HSE12 gives TaCoCuAl (Pmm2) a density of states within about 0.2 eV of the Fermi level of 0.377 states/eV per atom and a mean Fermi velocity of 4.987 10⁵ m/s.

HSE gives Rh<sub>5</sub>Pt (Cmmm, no. 65) a density of states within about 0.2 eV of the Fermi level of 0.893 states/eV per atom.

optB86b-vdW gives W2TiSi2C5 (R3m) (+2% uniaxial strain along [0001]) a density of states within about 0.2 eV of the Fermi level of 0.361 states/eV per atom.

rMS-RPBEl predicts that dhcp Pd (+1.6% uniaxial strain along [11-20]) has a density of states within about 0.2 eV of the Fermi level of 2.044 states/eV per atom, a mean Fermi velocity of 2.508 10⁵ m/s, an energy relative to the unstrained cell of 0.825 meV/atom and a uniaxial stress, positive in tension of 0.936 GPa.

GGA-PBEsol predicts that TiIrCo<sub>2</sub> (P4/mmm, no. 123) has a density of states within about 0.2 eV of the Fermi level of 1.080 states/eV per atom, a mean Fermi velocity of 3.062 10⁵ m/s, a shear modulus (Hill average) of 142.9 GPa, a Young's modulus (Hill average) of 364.0 GPa, an elastic constant C11 of 386.6 GPa and an elastic constant C12 of 230.0 GPa.

GGA-PBEsol gives Si2GeSn (P3m1) a density of states within about 0.2 eV of the Fermi level of 0.150 states/eV per atom.

r²SCAN predicts that SrLaAg<sub>2</sub>Ga<sub>2</sub> (P-3m1, no. 164) (+2.4% uniaxial strain along [11-20]) has a density of states within about 0.2 eV of the Fermi level of 0.838 states/eV per atom.

vdW-DF-cx gives WRuIr<sub>2</sub> (Ama2, no. 40) (remark: doubtful) a density of states within about 0.2 eV of the Fermi level of 0.417 states/eV per atom.

r2SCAN-L predicts that LaAgZn<sub>2</sub> (Fm-3m, no. 225) has a density of states within about 0.2 eV of the Fermi level of 0.433 states/eV per atom and a mean Fermi velocity of 4.625 10⁵ m/s.

HSE03 gives Zn<sub>8</sub>Al (I4/mmm, no. 139) a density of states within about 0.2 eV of the Fermi level of 0.268 states/eV per atom.

SG4 gives NiAl<sub>2</sub> (P-3m1, no. 164) a density of states within about 0.2 eV of the Fermi level of 0.400 states/eV per atom, a mean Fermi velocity of 6.302 10⁵ m/s, a Drude plasma energy (mean over directions) of 6.321 eV, a Drude plasma energy (in the basal plane) of 6.322 eV, a Drude plasma energy (along c) of 6.320 eV and a resistivity times mean free path, ρλ (mean over directions) of 9.612 10⁻¹⁶ Ω m².

MS-PBEl predicts that LaPt<sub>2</sub>Cd<sub>2</sub> (I4/mmm, no. 139) has a density of states within about 0.2 eV of the Fermi level of 0.476 states/eV per atom.

r²SCAN gives NbNiSi (Imma) a density of states within about 0.2 eV of the Fermi level of 0.636 states/eV per atom, a Drude plasma energy (mean over directions) of 3.428 eV and a resistivity times mean free path, ρλ (mean over directions) of 15.17 10⁻¹⁶ Ω m².

r²SCAN predicts that Sr<sub>2</sub>Ag<sub>3</sub> (Immm, no. 71) (on the lattice of Sr2Pd3) has a density of states within about 0.2 eV of the Fermi level of 0.515 states/eV per atom.

WC predicts that NbAu<sub>2</sub> (Immm, no. 71) has a density of states within about 0.2 eV of the Fermi level of 0.579 states/eV per atom and a mean Fermi velocity of 3.815 10⁵ m/s.

GGA-PBEsol gives NbMo<sub>3</sub>Al<sub>4</sub> (Pm, no. 6) a density of states within about 0.2 eV of the Fermi level of 0.518 states/eV per atom, a shear modulus (Hill average) of 60.56 GPa, a Young's modulus (Hill average) of 162.6 GPa, a Poisson's ratio (Hill average) of 0.343, a longitudinal speed of sound in a polycrystal of 6.182 km/s and a transverse speed of sound in a polycrystal of 3.026 km/s.

HSE gives CaTiZnGa (F-43m) (on the lattice of CaScZnGa) a density of states within about 0.2 eV of the Fermi level of 0.513 states/eV per atom, a spin polarisation near the Fermi level of 24.40 % and a largest spin moment on one atom of 1.530 μB.

r²SCAN predicts that NbP (Pnma) (on the lattice of WP) has a density of states within about 0.2 eV of the Fermi level of 0.326 states/eV per atom.

GGA-PBEsol predicts that Rh<sub>5</sub>Ru (P4/mmm, no. 123) has a density of states within about 0.2 eV of the Fermi level of 1.165 states/eV per atom, a shear modulus (Hill average) of 183.8 GPa, a Young's modulus (Hill average) of 458.9 GPa, an elastic constant C11 of 576.8 GPa, an elastic constant C12 of 127.3 GPa and an elastic constant C13 of 208.5 GPa.

MS2 predicts that LaCo<sub>2</sub>B<sub>2</sub> (I4/mmm, no. 139) (-1% biaxial strain in the (001) plane) has a density of states within about 0.2 eV of the Fermi level of 0.433 states/eV per atom.

LDA gives Hg<sub>2</sub>Al (Cmmm, no. 65) a density of states within about 0.2 eV of the Fermi level of 0.354 states/eV per atom.

GGA-PBEsol gives MgYLu<sub>2</sub>O (P4/mmm, no. 123) (on the lattice of MgYSc2O) a density of states within about 0.2 eV of the Fermi level of 0.613 states/eV per atom, a Drude plasma energy (mean over directions) of 3.699 eV, a Drude plasma energy (in the basal plane) of 3.653 eV, a Drude plasma energy (along c) of 3.788 eV, a resistivity times mean free path, ρλ (mean over directions) of 16.15 10⁻¹⁶ Ω m² and a resistivity times mean free path, ρλ (in the basal plane) of 16.71 10⁻¹⁶ Ω m².

HISS predicts that MnTlAl<sub>2</sub> (I4/mmm, no. 139) (remark: not the ground state) has a density of states within about 0.2 eV of the Fermi level of 0.381 states/eV per atom, a spin polarisation near the Fermi level of -18.85 % and a largest spin moment on one atom of 4.495 μB.

r2SCAN-L predicts that Ta<sub>2</sub>NbIr (P4/mmm, no. 123) has a density of states within about 0.2 eV of the Fermi level of 0.678 states/eV per atom and a mean Fermi velocity of 4.291 10⁵ m/s.